Simulation summary

When a surface W atom (bonded to 10 W, and to O and C of the adsorbate; level with the adsorbate-free surface's top heavy atom; one of 2 alike) beside reacted COS (split into CO (on W) and S (on W)) on uncovered (110) face of tungsten (coverage 0.88 per nm²) is calculated with r2SCAN+rVV10 (remark: other products may be lower), the shortest bond length W-W is 2.68 Å, the longest bond length W-W is 3.20 Å, the bond length W-O (to the adsorbate) is 2.28 Å and the bond length W-C (to the adsorbate) is 2.29 Å.